Computed values

Q: What does r2SCAN+U+rVV10 give for monoclinic Ra2NiBr6 in P21/c?
A: The volume per atom is 30.6 Å^3/atom.

Task: estimate the r2SCAN+U+rVV10 result for monoclinic NaSrMnBr5 in C2/c.
Answer: volume per atom 34.4 Å^3/atom

Q: What does r2SCAN give for tetragonal LaPd6Au in P4/mmm?
A: The elastic shear modulus is 36.1 GPa, the modulus of elasticity is 99.8 GPa, the transverse contraction ratio is 0.38, the D_calc is 11.9 g/cm3, the bulk modulus is 140 GPa and the elastic anisotropy (universal index) is 2.0.

Task: estimate the r2SCAN result for VRhPt in Cmcm.
Answer: interband ε2 at 3 eV 27 and interband ε2 at 5 eV 8.1

Task: estimate the r2SCAN+rVV10 result for orthorhombic AgF2 (silver(II) fluoride) in Pbcn.
Answer: net magnetic moment μ 0.00 Bohr magnetons per atom

Task: estimate the r2SCAN result for CePd2Al in Pnma.
Answer: average atomic basin volume of cerium from Bader analysis 20.6 Å^3, average atomic basin volume of palladium from Bader analysis 23.9 Å^3 and average atomic basin volume of aluminum from Bader analysis 9.4 Å^3

Task: estimate the r2SCAN result for triclinic KMgH9C2O10 in P-1.
Answer: abs(CQ) for Mg 1.57 MHz, highest pure quadrupole resonance frequency of magnesium 0.464 MHz, electric field gradient Vzz at C 2.92 ×10²¹ V/m² and C quadrupolar asymmetry parameter ηQ 0.37

Task: estimate the r2SCAN result for monoclinic Sr3In4Ge2 in C2/m.
Answer: 5s orbital population per In atom (occupied states) 1.2, occupied In 5s band centre relative to EF -6.07 eV, 5p orbital population per In atom (occupied states) 2.3, occupied In 5p band centre relative to EF -2.85 eV, 4s orbital population per Ge atom (occupied states) 1.5 and occupied Ge 4s band centre relative to EF -8.62 eV